Calculated properties

AgK<sub>5</sub>O<sub>2</sub>Se in P4/mmm, No. 123 (+2% [001] uniaxial strain) was studied in DFT (r2SCAN) (remark: doubtful), where its effective mass of electrons equals 0.63 m_e.